Computed values

wurtzite GaN with Er on 8.33% of the cation sites, stress-free, one quasi-random Ga44Er4N48 cell by DFT (r2SCAN) (remark: the same calculation in r2SCAN+rVV10 missed its lab check) -> in-plane optical dielectric constant (perpendicular to c) 5.56, out-of-plane optical dielectric constant (parallel to c) 5.71
InGaZnO4 in the amorphous phase, O atom (bonded to 2 Ga and 1 Zn; to 1 In, 2 Ga and 2 Zn without the defect; 2.36 Å from the defect) at an O vacancy holding one H (charge +1; as H on metal; the missing O was bonded to 1 In and 3 Ga; nearest metals Ga at 2.0 Å, Ga at 2.3 Å, Ga at 2.4 Å, In at 2.5 Å and Ga at 3.7 Å) by DFT (r2SCAN) (remark: not checked against measurements; a learned potential made the glass; without the cell's charged background, about 0.2 eV higher per unit of positive charge; with the core hole its sign may differ) -> initial-state O 1s binding energy relative to the average for oxygen in the defect-free film 0.26 eV, initial-state chemical shift of the O 1s XPS binding energy from the same atom's defect-free value 0.35 eV
perovskite cell of 8 BaTiO3 units with 2 of its barium atoms replaced by calcium, one quasi-random cell, stress-free, space group P4mm, pseudocubic axes a ≤ b ≤ c by r2SCAN+rVV10 (remark: this method missed its lab check; the perovskite cell's tilts and polarity may come from its cation order; the cell is polar, so this may be a frozen ferroelectric's response) -> soft phonon frequency for polarization along a 52 cm⁻¹, wavenumber of the soft transverse optical phonon polarised along b 52 cm⁻¹, soft-mode frequency along the c axis 171 cm⁻¹, a-axis soft-mode contribution normalized to the a-axis ionic dielectric constant 0.99, fraction of the b-axis ionic permittivity due to the soft mode 0.99, soft-mode share of the c-axis lattice permittivity 0.38
gas-phase reaction SnH3(OiPr) → SnH3 + OiPr by ωB97M(2)//PBE0-D3(BJ) (remark: not checked against measurements) -> BDE_298 334.0 kJ/mol
rhombohedral Y2Rh3Ge (space group R-3m, No. 166) by hybrid DFT (HSE06) (remark: not checked against measurements) -> areal ballistic conductance for transport normal to the (0001) plane 0.742 ×10¹⁵ S/m², areal ballistic conductance for transport normal to the (10-10) plane 0.425 ×10¹⁵ S/m², areal ballistic conductance for transport normal to the (11-20) plane 0.413 ×10¹⁵ S/m², areal ballistic conductance for transport normal to the (10-11) plane 0.482 ×10¹⁵ S/m², orientation-averaged ballistic conductance per unit area 0.542 ×10¹⁵ S/m²
O-deficient, Nd-doped monoclinic HfO2 (P21/c), 18.8% of cation sites holding Nd and 4.69% of O sites empty for charge neutrality, stress-free, one quasi-random Hf26Nd6O61 cell by hybrid DFT (HSE06) (remark: not checked against measurements) -> shortest lattice parameter of the pseudocubic cell 5.222 Å, second-longest pseudocubic lattice parameter 5.250 Å, largest of the three pseudocubic cell lengths 5.353 Å
gaseous CH3NCH by ωB97M-V//ωB97X-D3(BJ) (remark: not checked against measurements) -> adiabatic IE 6.25 eV
amorphous In-Zn oxide (In:Zn = 5:1), O atom (neighbours Zn at 2.00 Å (which has 4 O), In at 2.06 Å (4 O), In at 2.18 Å (6 O), In at 2.33 Å (6 O); 3.22 Å from the defect) at an O vacancy (charge 0; the missing O was bonded to 3 In and 1 Zn; nearest metals In at 1.8 Å, Zn at 2.4 Å, In at 2.6 Å, In at 2.7 Å and In at 3.0 Å) by LAK ΔSCF on r2SCAN geometries (remark: not checked against measurements; a learned potential made the glass; it may ionize in a larger cell) -> O 1s core-level binding energy shift relative to the O average in the defect-free film 0.48 eV
HfO2(-111) (monoclinic, hydroxylated, 2.3 terminal OH nm⁻² + 2.3 bridging OH nm⁻²), surface O atom (bonded to H, O and Hf; donating an H bond to F; 0.2 Å below the adsorbate-free surface's top heavy atom) beside reacted XeF2 (split into Xe (on Hf) and 2 × F (on Hf)), coverage 0.76 per nm² by r2SCAN ΔSCF on r2SCAN+rVV10 geometries (remark: its lab check passed, but had no case like this; other products may be lower) -> O 1s BE shift from the substrate line (initial-state part only) 3.24 eV
beta-Si3N4 (space group P63/m), vacancy of N, on the N site with 3 Si neighbours at a mean 1.73 Å, net spin 1 μB at charge +2 and 0 μB at charge +1 by DD-r2SCAN + one-dimensional multiphonon theory with HSE06 coupling (remark: one charge is never the lowest (negative U); from an extrapolated curve; such values missed their lab check badly, and real capture can be far faster) -> direct non-radiative multiphonon capture cross-section for holes at 300 K, defect initially in charge state +1 4.4e-21 cm²
4H-SiC (space group P63mc), Co on Si's site, in its lowest form at each charge by hybrid DFT (HSE06) (remark: the spin is unsure; not checked against measurements) -> (-/2-) defect level above the top of the valence band 1.89 eV, pressure coefficient of the (-1/-2) charge transition level with respect to the valence band edge 10 meV/GPa, d[EC − ε(-1/-2)]/dP -8 meV/GPa
In-Zn-O in the amorphous phase (In:Zn at. ratio 1:5), O atom (bonded to 1 In and 3 Zn; 2.85 Å from the defect) at interstitial H (charge -1; as H on metal; nearest metals Zn at 1.6 Å, Zn at 1.9 Å, Zn at 2.4 Å, Zn at 2.4 Å and Zn at 2.9 Å) by DFT (r2SCAN) (remark: not checked against measurements; a learned potential made the glass; usually not the lowest form at this charge; without the cell's charged background, about 0.2 eV higher per unit of positive charge; with the core hole its sign may differ) -> initial-state O 1s binding energy relative to the average for oxygen in the defect-free film 0.33 eV, initial-state chemical shift of the O 1s XPS binding energy from the same atom's defect-free value -0.30 eV